rev-vdW-DF2 gives Cu(CH3C(O)CHC(CH2)O)(P(CH3)3) adsorbed on Al/Cu-terminated η2-CuAl(001) (axes b < c < a) (remark: a bond is so stretched that an adsorbate may be little more than its pieces) a d_Cu–P of the adsorbed species of 2.22 Å and a length of the longest C-P bond within the adsorbed species of 1.84 Å.